Simulation summary

According to rev-vdW-DF2, Ru(dmbd)(CO)3 adsorbed on Ru(10-15) precovered with 1.2 dmbd per nm² (1.69 nm² cell, dmbd: 2,3-dimethylbutadiene) (remark: this method missed its lab check on clean surfaces; an adsorbed state may be short-lived) has an adsorbate binding energy (negative = attractive) of -4.23 eV.
At the r2SCAN+rVV10//rev-vdW-DF2 level, adsorbed MoI$_4$ on Mo(110) with preadsorbed H at 10.7 atoms/nm² (1.12 nm² cell) (remark: the same calculation in rev-vdW-DF2 missed its lab check on clean surfaces; it may split as it lands) shows an adsorbate binding energy (negative = attractive) of -5.86 eV.
At the r2SCAN+rVV10 level, ZrCp(NMe2)3 adsorbed on bare monoclinic HfO2(001) (coverage 0.95 per nm², intact) (remark: not checked against measurements; partly dissociated, with a bond stretched by over 18%; the surface is metastable, as it has a lower form; a bond of the surface opens) shows an electronic adsorption energy ΔE$_{ads}$, exothermic negative of -4.27 eV.